| Formula | System | Method | Remark | Result |
|---|---|---|---|---|
| pristine TiN(100) | inhibitor layer of (dimethylamino)dimethyl(3,3,3-trifluoropropyl)silane (bound by SiMe2(C2H4CF3)(NMe2) → SiC7H15NF3* + ½ H2), surface cell area 1.78 nm² | rev-vdW-DF2//r2SCAN+rVV10 | r2SCAN+rVV10 missed its lab check on layers' densities and losses; this layer may not form | θ_sat, until sites run out or further molecules gain over 0.5 eV less than the first 1.7 molecules per nm² |
| uncovered cubic TaN(100) in a distorted form | inhibitor layer of acetic acid (bound by AcOH → C2H3O2* + ½ H2), surface cell area 1.54 nm² | RPBE//r2SCAN+rVV10 | r2SCAN+rVV10 missed its lab check on layers' densities and losses; its electronic state is in doubt; r2SCAN+rVV10's magnetism here may be an artefact | θ_sat, until sites run out or further molecules gain over 1.3 eV less than the first 5.2 molecules per nm² |
| GaN(0001) slab in which three of every four top gallium atoms carry OH and the fourth carries H2O | inhibitor layer of butanethiol (bound by BuSH + OH* → C4H9S* + H2O), surface cell area 1.05 nm² | rev-vdW-DF2//r2SCAN+rVV10 | r2SCAN+rVV10 missed its lab check on layers' densities and losses; another form might fill its gaps; the slab has a lower form; this layer may not form | θ_sat, until sites run out or further molecules gain over 0.6 eV less than the first 2.9 molecules per nm² |
| uncovered WC(0001) terminated by W | inhibitor layer of (dimethylamino)trimethylsilane (bound by SiMe3(NMe2) → SiC4H12N* + CH3*), surface cell area 0.88 nm² | r2SCAN+rVV10 | this method missed its lab check on layers' densities and losses; another form of the layer is likelier; sensitive to the site; this form may be reached only by further steps | θ_sat, until sites run out or further molecules gain over 1.0 eV less than the first 1.1 molecules per nm² |
| clean Cu(111) surface | inhibitor layer of isopropanol (bound by iPrOH → C3H7O* + ½ H2), surface cell area 1.48 nm² | RPBE//r2SCAN+rVV10 | r2SCAN+rVV10 missed its lab check on layers' densities and losses | θ_sat, until sites run out or further molecules gain over 0.5 eV less than the first 2.7 molecules per nm² |
| amorphous HfO2 with 6.7×10¹⁴ OH/cm² | inhibitor layer of CF3C2H4SH (bound by CF3C2H4SH + OH* → C3H4SF3* + H2O), surface cell area 1.19 nm² | HSE06-D3(BJ)//r2SCAN+rVV10 | r2SCAN+rVV10 missed its lab check on layers' densities and losses; one patch of a glass that a learned potential made | θ_sat, until sites run out or further molecules gain over 0.5 eV less than the first 3.3 molecules per nm² |
| amorphous WO3, OH coverage 4.1 nm⁻² (native WOx model) | inhibitor layer of trimethoxy(propyl)silane (bound by Si(nPr)(OMe)3 + H* → SiC5H13O2* + CH4O), surface cell area 1.46 nm² | rev-vdW-DF2//r2SCAN+rVV10 | r2SCAN+rVV10 missed its lab check on layers' densities and losses; one patch of a glass that a learned potential made | θ_sat, until sites run out or further molecules gain over 0.5 eV less than the first 2.0 molecules per nm² |
| clean (111) face of CoSi2 exposing a Si-Co-Si triple layer | inhibitor layer of aniline (bound by aniline → C6H6N* + H*), surface cell area 1.10 nm² | optB88-vdW//r2SCAN+rVV10 | r2SCAN+rVV10 missed its lab check on layers' densities and losses | θ_sat, until sites run out or further molecules gain over 0.6 eV less than the first 4.6 molecules per nm² |
| amorphous TiO2 with 4.1×10¹⁴ OH/cm² | inhibitor layer of trimethoxy(propyl)silane (bound by Si(nPr)(OMe)3 + H* → SiC5H13O2* + CH4O), surface cell area 1.46 nm² | rev-vdW-DF2//r2SCAN+rVV10 | r2SCAN+rVV10 missed its lab check on layers' densities and losses; one patch of a glass that a learned potential made; sensitive to the site | θ_sat, until sites run out or further molecules gain over 0.9 eV less than the first 2.7 molecules per nm² |
| wz-CoO(0001) with 5.7 bridging OH nm⁻², as a model of the native oxide on cobalt | inhibitor layer of bis(dimethylamino)dimethylsilane (bound by SiMe2(NMe2)2 + H* → SiC4H12N* + C2H7N), surface cell area 1.40 nm² | r2SCAN+rVV10 | this method missed its lab check on layers' densities and losses; this form may be reached only by further steps | θ_sat, until sites run out or further molecules gain over 0.5 eV less than the first 2.8 molecules per nm² |
| bare Mo(110) | inhibitor layer of iodoethane (bound by EtI → C2H5* + I*), 1.54 nm² cell | RPBE//r2SCAN+rVV10 | r2SCAN+rVV10 missed its lab check on layers' densities and losses | θ_sat, until sites run out or further molecules gain over 1.8 eV less than the first 2.6 molecules per nm² |
| clean Ru(0001) surface | inhibitor layer of pinacolborane (bound by HBpin → BC6H12O2* + ½ H2), surface cell area 1.57 nm² | rev-vdW-DF2//r2SCAN+rVV10 | r2SCAN+rVV10 missed its lab check on layers' densities and losses | θ_sat, until sites run out or further molecules gain over 1.3 eV less than the first 2.5 molecules per nm² |